Calculated properties

At the r²SCAN+rVV10 level, C13H10Cl2O3 [P-1] shows an energy offset between the first and second valence bands of 0.01 eV.
At the r2SCAN level, monoclinic HfTi₂Pd₄As₄ [Pm] shows a formation energy per atom of -0.77 eV per atom.